DFT results

r²SCAN gives niobium diantimonide (NbSb2) [C2/m, no. 12] a total magnetic moment per atom of 0.00 Bohr magnetons per atom.
r2SCAN+rVV10 predicts that LiY2Ru [Amm2, no. 38] has a formation energy of -0.05 eV atom⁻¹.
r²SCAN predicts that BaOs2Si2 [I4/mmm, no. 139] has a ρ of 9.30 g/cm3, a crystal binding energy relative to isolated atoms of 5.99 eV atom⁻¹ and a total density of states (TDOS) at EF of 0.39 per eV per atom.
r2SCAN+rVV10 predicts that BaInGaTe4 [P4/nbm, no. 125] has a total magnetic moment per atom of 0.00 Bohr magnetons per atom.
r²SCAN gives PrAlH6 [R-3m, no. 166] a ρ of 3.84 g/cm3 and a decomposition energy ΔEd (compound minus competing phases) of -19 meV atom⁻¹.
HSE (25% exact exchange, 33% in cubic BN) defect energies in mass action gives BP, doped with 10^17.3 cm⁻³ Be, grown at 850 °C with anion share 0.6 a log₁₀ of the hole density in cm⁻³ of 17.19 and a dopant supersaturation of -0.206 eV.
r²SCAN gives Y5Pd2Cd [I4/mcm, no. 140] a V/N of 26.0 A^3/atom.
r2SCAN+rVV10 gives RuSi4P4 [P1] a V/N of 16.7 A^3/atom.
VASP (PBEsol, Makov-Payne) gives a fourfold-coordinated vacancy adjacent to two Y dopants in polar HfO2 at Δμ(O) = −3 eV a first-electron thermal trap depth below the CBM of 1.47 eV, a first-electron optical trap depth of 2.53 eV and a U (correlation energy) of 0.546 eV.
DD-r2SCANH with spin-orbit coupling gives MgSnI4 [C2/m] a computed band gap Eg of 3.02 eV.
Our DFT code (r2SCAN) predicts that germanium (dopant: gallium, concentration: 10^20.1 atoms/cm³, growth temperature: 650 °C) (remark: an upper limit) has a log₁₀ of the charge carried by compensating defects in e per cm³ of 12.
r2SCAN+rVV10 predicts that the (101) surface of LaNiSb2 [P4/nmm] (no spin) has an E_surf of 0.93 J/m^2.
r2SCAN+D4 gives Hf2N2IBr [P2_1/m, no. 11] an energy per unit area required to peel a layer from the bulk of 11.9 meV Å⁻².
GGA-PBE gives Mg3Cu5As4 [Pm, no. 6] a V/N of 16.6 A^3/atom.
r²SCAN predicts that an oxygen self-interstitial (O_i) in K2VO2(PO4) [P2_1/c, no. 14] has an E_bind (single O interstitial) of -0.65 eV, a partial atomic volume of a single added O atom of 10.2 Å³ and a net cell magnetic moment change ΔM for one added O atom of 0.00 Bohr magnetons.
r2SCAN+rVV10 predicts that the (101) surface of In3SnBr5 [P21/m] has an E_surf of 0.17 J/m^2.